amorphous InGaZnO4, O atom (bonded to 2 Ga and 1 Zn; 2.94 Å from the defect) at interstitial H (charge +1; as a hydroxyl; nearest metals In at 2.4 Å, In at 2.6 Å, Ga at 2.9 Å, In at 3.0 Å and Ga at 3.1 Å) | HSE06 on r²SCAN geometries (remark: such values missed their lab check; a learned potential made the glass) | quadrupole coupling C_Q of ¹⁷O: 6.08 MHz